{"compound": "tetragonal YCuZnAl₂", "space_group": "I4mm", "system": "neutral Al antisite on the Y site, 25-atom cell", "method": "DFT-r2SCAN", "remark": "doubtful: the average over energy may be far from the value at the Fermi level itself, and can even change the other way", "density of states within about 0.4 eV of the Fermi level [states/eV per atom]": 0.335}
{"compound": "monoclinic Mo₅Ge₃", "space_group": "C2/c", "system": "Re atom occupying a Mo lattice site (6-fold site), 1 in 20", "method": "DFT-r2SCAN", "density of states within about 0.4 eV of the Fermi level [states/eV per atom]": 0.671}
{"compound": "hexagonal Zr₅Ir₃", "space_group": "P6₃/mcm", "system": "Au atom occupying an Ir lattice site, 16.7% Au", "method": "r2SCAN+SOC", "density of states within about 0.4 eV of the Fermi level [states/eV per atom]": 0.845}
{"compound": "CaPtGe", "space_group": "Imm2", "system": "Zn substituting for Pt, 1 in 8", "method": "DFT-r2SCAN", "density of states within about 0.4 eV of the Fermi level [states/eV per atom]": 0.285}
{"compound": "rhombohedral Ga₂Al₃N₃P₂", "space_group": "R3m", "system": "Ge atom occupying a P lattice site (next to 1 Al and 3 Ga), 1 in 8", "method": "DFT-PBEsol", "density of states within about 0.4 eV of the Fermi level [states/eV per atom]": 0.141}
{"compound": "tetragonal BaAl₂Sn₂", "space_group": "I4/mmm", "system": "neutral Ba monovacancy, 25-atom cell", "method": "vdW-DF2", "density of states within about 0.4 eV of the Fermi level [states/eV per atom]": 0.412}
{"compound": "hexagonal SrAuAs", "space_group": "P-6m2", "method": "optB86b-vdW", "density of states within about 0.4 eV of the Fermi level [states/eV per atom]": 0.176}
{"compound": "TiWPt2Si4", "space_group": "P4/mmm", "system": "neutral Ti-on-Pt antisite (next to 2 Pt, 8 Si and 4 W), 32-atom cell", "method": "vdW-DF-cx", "density of states within about 0.4 eV of the Fermi level [states/eV per atom]": 0.565}
{"compound": "hexagonal LaRh₆Si₃Sb", "space_group": "P-6m2", "system": "neutral Si monovacancy, 33-atom cell", "method": "HISS", "density of states within about 0.4 eV of the Fermi level [states/eV per atom]": 0.290}
{"compound": "cubic WAl₁₂", "space_group": "Im-3", "system": "Be atom occupying an Al lattice site, 2.08% Be", "method": "DFT-r2SCAN", "remark": "doubtful", "density of states within about 0.4 eV of the Fermi level [states/eV per atom]": 0.321}
{"compound": "Sc5BiSe4", "space_group": "Immm", "method": "SOGGA11", "density of states within about 0.4 eV of the Fermi level [states/eV per atom]": 0.585}
{"compound": "Hf2Zr2MoC5", "space_group": "R3m", "system": "neutral Hf vacancy (site 1 of 2), 30-atom cell", "method": "r2SCAN+SOC", "remark": "doubtful: the cells may differ in a second way, such as a distortion that only some of them made, so their differences needn't come from the stated change", "density of states within about 0.4 eV of the Fermi level [states/eV per atom]": 0.350}
{"compound": "tetragonal MgPtAl₅", "space_group": "P4/mmm", "system": "neutral Al monovacancy (12-fold site), 28-atom cell", "method": "optB88-vdW", "density of states within about 0.4 eV of the Fermi level [states/eV per atom]": 0.366}
{"compound": "orthorhombic Zr₄CO", "space_group": "Pnc2", "method": "AM05", "density of states within about 0.4 eV of the Fermi level [states/eV per atom]": 0.754}
{"compound": "cubic Ba₄LaSn₃O₁₂", "space_group": "Im-3m", "method": "HISS", "density of states within about 0.4 eV of the Fermi level [states/eV per atom]": 0.599}
{"compound": "IrPd3", "space_group": "I4/mmm", "system": "neutral Pd vacancy (site 1 of 2), 32-atom cell", "method": "BEEF-vdW", "density of states within about 0.4 eV of the Fermi level [states/eV per atom]": 1.507}